According to r2SCAN with HSE06 band edges, a hafnium-site vacancy (VHf) in monoclinic HfO₂ [P2₁/c] (remark: further charges may be stable) has an ε(+/0) − Ev of 0.58 eV, an Ec − ε(+/0) of 5.11 eV, an ε(0/3-) − Ev of 1.76 eV, an Ec − ε(0/3-) of 3.93 eV, an ε(3-/4-) − Ev of 2.09 eV and an Ec − ε(3-/4-) of 3.60 eV.